First-principles data

compound, symmetry, case, theory, remark, result
BaCa₂I₅Br, Cm, -, DFT-r2SCAN, -, "orientationally averaged electronic relative permittivity εr,∞ 3.297; n_avg (long-wavelength limit, mean over directions) 1.816"
CsLi5Bi2, P3m1, -, DFT-HSE06, without LO-TO splitting, highest-frequency Γ mode without LO–TO splitting 435 1/cm
HfZrMoRh, F-43m, -, optB88-vdW, -, calculated energy gap 0.00 eV
CoSi₂N₂S₂, C2/m, at 2 GPa, rVV10, without LO-TO splitting, highest-frequency Γ mode without LO–TO splitting 904 1/cm
Ba₄Y₃LuO₁₀, Cm, -3% biaxial strain in the (010) plane, DFT-PBEsol, -, energy difference ΔE with respect to the unstrained lattice 16.34 meV atom⁻¹; direction-averaged in-plane stress σip (positive for tension) -4.974 GPa
Ti₂InZn, P4/mmm, -, DFT-r2SCAN, -, calculated energy gap 0.00 eV
Hf₄PtAg, P4/mmm, -, rMS-RPBEl, -, ΔEf -0.47 eV per atom
Ta₄WRu₃, I4/mmm, -, DFT-PBEsol, -, bulk elastic modulus 271 GPa
LaCo₂Si₂, Fmmm, -, DFT-r2SCAN, -, calculated energy gap 0.00 eV
CsRbGeBr₄, I4mm, -1% biaxial strain in the (110) plane, r2SCAN+D3(BJ)-ATM, -, lowest zone-center optical phonon frequency (negative if imaginary) -36.14 1/cm
Ca₂Zn₂S₃Se, Pm, -, r2SCAN+D4, -, hole conductivity effective mass (directional harmonic mean) 0.608 m₀
Cd4Se2STe, Pm, -, DFT-PBEsol, -, lowest zone-center optical phonon frequency (negative if imaginary) 25.62 1/cm